With r²SCAN+rVV10, we obtain for C14H19N3 (space group P21) a stiffness coefficient c11 of 17.3 GPa, a stiffness coefficient c12 of 7.4 GPa, a stiffness coefficient c13 of 8.1 GPa, a stiffness coefficient c22 of 21.3 GPa, a stiffness coefficient c23 of 3.8 GPa and a stiffness coefficient c33 of 28.4 GPa.
With r2SCAN, we obtain for monoclinic In5Ni2Y4 (space group P2/m) a stiffness coefficient c46 of 2.9 GPa.
With r²SCAN+rVV10, we obtain for monoclinic V2AuTe6 (space group C2/m) a stiffness coefficient c46 of -5.9 GPa.
Calculations on orthorhombic Eu3O4Br (space group Cmcm) with r2SCAN yield a stiffness coefficient c11 of 148 GPa, a stiffness coefficient c12 of 64.8 GPa, a stiffness coefficient c13 of 58.5 GPa, a stiffness coefficient c22 of 167 GPa, a stiffness coefficient c23 of 71.2 GPa and a stiffness coefficient c33 of 178 GPa.